formula & symmetry & case & observed & theory & remark & result \\
\hline
Ba4AlGa3Si4H4 & P3m1 & with the lattice vectors of Sr4AlGa3Si4H4 & - & MACE-MPA-0 (machine-learned potential) & without LO-TO splitting & highest phonon wavenumber at q = 0 (without LO–TO splitting) 1254 cm-1 \\
CdNiO2 & R-3m & - & - & LDA & - & theoretical band gap 0.00 eV \\
CdZnS2 & Pm & +1.5% biaxial strain in the (001) plane, other dimensions held & - & Stillinger-Weber (force field) & - & energy difference ΔE with respect to the unstrained lattice 5.299 meV/atom; average in-plane stress (tensile positive) 2.487 GPa \\
NaLiBa2As2 & P-62m & - & - & PET-OMat-S (machine-learned potential) & - & volume 29.6 Å³ per atom \\
Mn2Fe3PdNi4 & P4mm & - & - & LDA & - & density of states within about 0.2 eV of the Fermi energy 0.897 states/eV per atom; near-EF spin polarization -44.79 %; largest atomic spin magnetic moment 3.444 μ_B \\
FeCo2Mn & Pmmm & on the lattice of FeCo2Pt & - & PBEsol & - & magnetic moment per atom 2.12 μB/atom \\
CaTiO3 & P4mm & - & CaTiO3 (orthorhombic perovskite, Pnma): smallest direct gap = 3.5 eV (Gamma-Gamma, approximate) & WC & - & theoretical Eg (direct) 2.867 eV \\
Pd4SiGe & P-6m2 & - & - & RPBE & - & volume 15.2 Å³ per atom \\
WReS4 & Cm & - & - & PBEsol & - & theoretical band gap 0.00 eV \\
Ta2O5 & Cmmm & biaxially strained by -3.6% in the (001) plane, cell otherwise fixed & - & LDA & - & energy difference ΔE with respect to the unstrained lattice 78.71 meV/atom; average in-plane stress (tensile positive) -28.86 GPa \\
Ta3Nb3C4N2 & Pm & +4.5% [001] uniaxial strain, lateral dimensions fixed & - & PBE & - & density of states within about 0.4 eV of the Fermi energy 0.486 states/eV per atom; energy difference ΔE with respect to the unstrained lattice 26.88 meV/atom; applied uniaxial stress (σ > 0 for tension) 15.53 GPa \\
KMgScH6 & P-6m2 & - & - & r²SCAN & - & CBM effective mass 0.69 mₑ \\